Within r²SCAN+rVV10, a wurtzite Al0.67Sc0.33N(0001) film sandwiched between two Mo(110) electrodes under short-circuit boundary conditions (8 cation planes thick, ordered alloy with zigzag chains of the rarer cation, bcc Mo strained to fit the film, abrupt single-domain model, with 1/3 N removed for each outermost cation at its top interface, polarized toward the top interface, at the interface that the polarization points away from) (remark: not checked against measurements) is found to have a density of atomic contacts across the interface between film-side Sc and electrode-side Mo of 15.7 per nm², a min. contact length (film Sc to electrode Mo) of 2.74 Å and an average Sc(film)–Mo(electrode) contact distance of 3.28 Å.